Calculated properties

Task: estimate the DFT (PBEsol) result for tetragonal NiCoZr4 (I422).
Answer: magnetic moment per atom 0.00 μB per atom

Task: estimate the DFT (PBEsol) result for rhombohedral GaBiO3 (R3c).
Answer: magnetic moment per atom 0.00 μB per atom

Q: What does DFT (r2SCAN) give for rhombohedral Al14Zn3Ta2Si (R-3m)?
A: The magnetic moment per atom is 0.00 μB per atom.

Q: What does DFT (r2SCAN) give for tetragonal Rh3Mg2Dy (I4/mmm) (remark: 4f moments left out)?
A: The magnetic moment per atom is 0.00 μB per atom.

Q: What does DFT (r2SCAN) give for Ba12Hf6Zr5TiO36 (P-3m1)?
A: The magnetic moment per atom is 0.00 μB per atom.

Q: What does DFT (r2SCAN) give for cubic RhMgSm4 (F-43m) (remark: 4f moments left out)?
A: The magnetic moment per atom is 0.00 μB per atom.

Q: What does DFT (r2SCAN) give for orthorhombic Rh2LaSrO6 (Pmn21)?
A: The magnetic moment per atom is 0.10 μB per atom.

Q: What does r²SCAN+rVV10 give for orthorhombic AlY3Te4Se2 (Cmc21)?
A: The magnetic moment per atom is 0.00 μB per atom.

Task: estimate the DFT (r2SCAN) result for orthorhombic TiPt2O6 (Pnn2).
Answer: magnetic moment per atom 0.00 μB per atom

Q: What does DFT (r2SCAN) give for rhombohedral ZrLaN2 (R-3m)?
A: The magnetic moment per atom is 0.00 μB per atom.

Task: estimate the DFT (r2SCAN) result for hexagonal MoNb4ScB12 (P6/mmm).
Answer: magnetic moment per atom 0.00 μB per atom

Task: estimate the DFT (r2SCAN) result for IrInAs (F-43m).
Answer: magnetic moment per atom 0.00 μB per atom